Computed values

TaAg3Te4 [P-43m]; HSE; calculated least direct gap 2.32 eV
Cu2Pd3Li2 [P-3m1]; r²SCAN; phonon-limited resistivity at 300 K along the best direction 3.05 μΩ cm; ratio of the highest to the lowest resistivity by direction 5.26; phonon-limited resistivity at 77 K by Ziman's formula in r2SCAN 0.64 μΩ cm; rise of the phonon-limited resistivity with temperature at 300 K in r2SCAN 0.367 % per K; Drude lifetime of the electrons at 300 K in r2SCAN 30.2 fs; plasma energy in r2SCAN 6.23 eV
BNH2 [R3m]; r2SCAN+rVV10; density 1.73 g/cm³; energy above competing phases 47 meV/atom; cohesive energy 4.60 eV/atom; vs lab value: BNH2 (tetragonal, P41212): density = 1.115 g/cm³ (115 K, calculated from lattice parameters)
Pd2NaSi2 [I4/mmm]; r²SCAN; volume 16.9 Å³/atom
lithium monoarsenide (LiAs) [P2_1/c]; G₀W₀@r2SCAN; least direct gap by G0W0 from r2SCAN 1.43 eV; excess of the least direct gap over the band gap by G0W0 from r2SCAN 0.23 eV
GeSi2O6 [C2]; r²SCAN; electronic permittivity 2.54; lowest optical vibration at Γ 64 cm⁻¹; highest vibration at Γ, with the longitudinal shift 1196 cm⁻¹
Bi6MgK2 [P-3m1]; r²SCAN; energy of formation -0.21 eV/atom
SnLiAsTe [Pca2_1]; at 0 K, r2SCAN; largest clamped Pockels coefficient r 12.06 pm/V; largest clamped n³r 369.6 pm/V; clamped n³r over the permittivity along the field in the best direction 26.79 pm/V
NiK2P2 [Cmcm]; r²SCAN; calculated least direct gap 0.77 eV
GaTl3Ba2 [Cm]; isotropic Eliashberg theory in PBEsol; superconducting temperature by isotropic Eliashberg theory 0.0 K
Na2MgHgP [P4/nmm]; r2SCAN+rVV10; volume 24.0 Å³/atom
AlGaCa [Pnma], wavelength: 260, thickness: 10; r²SCAN; yellowness b* -4; chroma C* 4; share of sunlight that a flat surface absorbs 43 %; transmittance of daylight through a film 10 nm thick 14 %; width of the hyperbolic range of photon energy 0.00 eV; contrast of the reflectance between polarisations at 260 nm 5 points
Cu2CaAs2 [I4/mmm]; r²SCAN; energy of formation -0.56 eV/atom
NaPH2S4 [Fdd2]; r²SCAN; electronic permittivity by r2SCAN 3.98
BaMg2SnGe [I4mm]; r²SCAN; energy of formation -0.56 eV/atom
magnesium sulfide (MgS) [R3m]; r²SCAN; density 2.06 g/cm³; cohesive energy 3.98 eV/atom; vs lab value: MgS (Fm-3m): cohesive energy = 739 kJ/mol (heats of formation); MgS (cubic, Fm-3m): density = 2.68 g/cm³ (298 K)